When Y2Au5Ga3 (space group Cmc21) is calculated with r²SCAN, the volume is 19.3 Å³/atom. When Mn5LiCl12 (space group C2/m) is calculated with r2SCAN+U+rVV10, the volume is 22.3 Å³/atom. We ran r²SCAN on Rh6Zr5Sc (space group Cmmm) and found that its volume is 17.5 Å³/atom. When Zr2Ru (space group Cmcm) is calculated with r²SCAN, the volume is 19.1 Å³/atom. We ran r²SCAN on Na3Cu2O4 (space group P21/c) and found that its volume is 13.1 Å³/atom. We ran r2SCAN+U on Mn2CuSr4O9 (space group P1) and found that its volume is 13.0 Å³/atom. When C10H14Cl2N8O3 (space group P-1) is calculated with r2SCAN+rVV10, the volume is 10.0 Å³/atom. We ran r²SCAN on Ca2Rh2Ga3Sn (space group Cm) and found that its volume is 19.8 Å³/atom. When ZrAuTlTe3 (space group P21/m) is calculated with r2SCAN+rVV10, the volume is 29.4 Å³/atom. We ran r²SCAN on GaCo2Hf2 (space group P4/mbm) and found that its volume is 15.8 Å³/atom. When Pu2ZnCuO8 (space group Cmmm) is calculated with r²SCAN, the volume is 12.1 Å³/atom. We ran r2SCAN+rVV10 on Rb3SbS3 (space group P213) and found that its volume is 33.3 Å³/atom. We ran r²SCAN on VCr2Ga (space group P42/mmc) and found that its volume is 13.5 Å³/atom. When C8H20Cl2N2O3Pt (space group P-1) is calculated with r2SCAN+rVV10, the volume is 8.9 Å³/atom. We ran r²SCAN on GaAgRhLa2 (space group P21/m) and found that its volume is 24.6 Å³/atom. We ran r²SCAN on RhNiP6 (space group C2/m) and found that its volume is 15.6 Å³/atom.